{"formula": "orthorhombic V₃Cu", "sg": "Cmmm, #65", "case": "at 20 gigapascals", "xc": "DFT (r2SCAN)", "volume [Å³ per atom]": 11.7}
{"formula": "NbAgCo4", "sg": "F-43m", "xc": "DFT (r2SCAN)", "remark": "doubtful", "lowest optical phonon at the zone centre (negative if imaginary) [cm⁻¹]": -133.1}